When SiH₃OC(CH₃)(CHC(CH₃)(O))(ad) on the (011) face of PtSi ending in a layer of Si (b axis shortest, c axis longest) is calculated with detailed balance with unit sticking on RPBE//rev-vdW-DF2 (remark: the same calculation in rev-vdW-DF2 missed its lab check on binding energies; a lower, chelated state may have been missed), the common logarithm of the desorption rate coefficient k_des in s⁻¹ at 200 °C is 8.1, the common logarithm of the desorption rate coefficient k_des in s⁻¹ at 300 °C is 10.0 and the common logarithm of the desorption rate coefficient k_des in s⁻¹ at 400 °C is 11.3.